First-principles data

We ran r2SCAN+U on VP2O7 (P21) and found that its computed energy band gap is 1.19 eV.
When PON (C2) is calculated with PBE, the computed energy band gap is 4.51 eV.
When PbLuAuS3 (Cmc21) is calculated with rev-vdW-DF2, the computed energy band gap is 1.20 eV.
We ran PBE on hexagonal ReMnB4 (P-6m2) and found that its computed energy band gap is 0.00 eV.
We ran r2SCAN on monoclinic Ba5Te3I4 (C2/m) and found that its computed energy band gap is 2.26 eV.
When trigonal NaTlPb2F6 (P3m1) is calculated with HSE06, the computed energy band gap is 4.63 eV.
We ran PBE on monoclinic Ce2Ti3Si4 (P21/c) and found that its computed energy band gap is 0.00 eV.
We ran HSE06 on rhombohedral Zn4TlAs3 (R-3m) and found that its computed energy band gap is 0.00 eV.
We ran HSE06 on Rh2HfS6 (P-31m) and found that its computed energy band gap is 0.00 eV.
We ran PBE on hexagonal Ti5SnS4 (P-6m2) (ISPIN = 1) and found that its computed energy band gap is 0.00 eV.
We ran DD-r2SCANH with spin-orbit coupling on orthorhombic CaCuO2Br (Cmcm) and found that its computed energy band gap is 2.90 eV.
When orthorhombic RbOH·H2O (Cmc21) is calculated with HSE06, the computed energy band gap is 6.07 eV.
When tetragonal Rb2HgSiS4 (I-42m) is calculated with r2SCAN, the computed energy band gap is 2.53 eV.
We ran HSE06 on cubic Cs2AgBaCl6 (Fm-3m) and found that its computed energy band gap is 0.89 eV.
We ran HSE06+D3 on tetragonal ordered MgTe0.5Se0.5 (I-42d) and found that its computed energy band gap is 3.45 eV.
We ran HSE06 on Sr3Sb2Te2S4 (R-3m) and found that its computed energy band gap is 1.27 eV.